First-principles data

formula & method & remark & ZPE-uncorrected reaction energy (electronic energies only) [eV] & ΔrG at 200 °C, pi = 1 bar for every gas [eV] & ΔrG at 300 °C, pi = 1 bar for every gas [eV] & ΔrG at 400 °C, pi = 1 bar for every gas [eV] \\
\hline
reaction of RhH(PF3)4(g) with 9/2 O3(g) to give Rh(s), 4 POF3(g), 9/2 O2(g) and 1/2 H2O(g) & RPBE//rev-vdW-DF2 & this method missed its lab check, putting depositions too far uphill & -16.58 & -18.71 & -19.17 & -19.61 \\
reaction 4 AlH3(N(CH3)3)(g) + RuOF4(g) → Ru(s) + 4 AlF(g) + 4 N(CH3)3(g) + 5 H2(g) + H2O(g) & optB88-vdW//rev-vdW-DF2 & this method missed its lab check, putting depositions too far uphill & -4.08 & -10.08 & -11.27 & -12.47 \\
reaction Ni(CH2CHCH2)Cp(g) + SiH2Cl2(g) → NiSi(s) + 8/5 CpH(g) + 1/5 H2(g) + 2 HCl(g) & r2SCAN+rVV10//rev-vdW-DF2 & this method missed its lab check, putting depositions too far uphill & 0.43 & -0.73 & -0.95 & -1.17 \\
reaction Ni(CH2CHCH2)Cp(g) + 3 AlH3(N(CH3)3)(g) → NiAl3(s) + 3/2 CpH(g) + 3 N(CH3)3(g) + 4 H2(g) + 1/2 CH4(g) & r2SCAN+rVV10//rev-vdW-DF2 & this method missed its lab check, putting depositions too far uphill & -2.29 & -5.27 & -5.87 & -6.46 \\